{"compound": "P-3m1 CaCd2As2(10-11) on P-3m1 SrMg2As2(10-11), fit 2", "method": "r2SCAN+rVV10 with HSE06 band edges", "valence band offset Ev(film) − Ev(substrate) [eV]": 0.656, "conduction band offset Ec(film) − Ec(substrate) [eV]": -0.297}
{"compound": "LaRh6Sb4", "space_group": "P-6m2", "method": "r2SCAN+rVV10", "ΔHf [eV/atom]": -0.67}
{"compound": "CoAl on CdTe(110)", "method": "r2SCAN", "energy per unit interface area [J/m²]": 1.27}
{"compound": "cubic ZnSe(110) on top of zircon-type HfSiO4(101)", "method": "r2SCAN+rVV10", "work of separation [J/m²]": 0.626, "d_min (film–substrate) [angstrom]": 1.97, "interface dipole Δ [eV]": 1.21}